Calculated properties

* Ta at the Σ9 (114)[1-10] symmetric tilt grain boundary in bcc W, substituting for W, 1.17 solute atoms per nm²: PBEsol+SOC + Landauer transport (remark: the same calculation in r2SCAN missed its lab check on pure metals' clean boundaries; may not be converged) specific resistance added to the clean boundary's -0.020 fΩ m², specific resistance 1.58 fΩ m², mean electron reflection probability 56.0 %, Landauer conductance per area 0.3551 ×10¹⁵ S/m²
* Cl substituting for Cu at the Σ5 (310)[001] symmetric tilt grain boundary in θ-CuAl2, with 1.1 solute atoms per square nanometre: r²SCAN + Landauer transport (remark: this method missed its lab check on pure metals' clean boundaries; may include another fault beside the boundary; may not be converged) specific resistance added to the clean boundary's 0.246 fΩ m², specific resistance 0.748 fΩ m², mean electron reflection probability 40.9 %, Landauer conductance per area 0.5471 ×10¹⁵ S/m²
* Sn at the Σ9 (114)[1-10] symmetric tilt grain boundary in fcc Rh, replacing Rh, 3.26 solute atoms per nm²: LAK + Landauer transport (remark: the same calculation in r2SCAN missed its lab check on pure metals' clean boundaries; may not be converged) specific resistance added to the clean boundary's 0.168 fΩ m², specific resistance 0.568 fΩ m², mean electron reflection probability 57.6 %, Landauer conductance per area 1.014 ×10¹⁵ S/m²
* Zn at the Σ9 (114)[1-10] symmetric tilt grain boundary in fcc Ir, replacing Ir, 0.8 solute atoms per nm²: LAK + Landauer transport (remark: the same calculation in r2SCAN missed its lab check on pure metals' clean boundaries; a lower structure may exist; may not be converged) specific resistance added to the clean boundary's 0.031 fΩ m², specific resistance 0.601 fΩ m², mean electron reflection probability 54.7 %, Landauer conductance per area 0.9112 ×10¹⁵ S/m²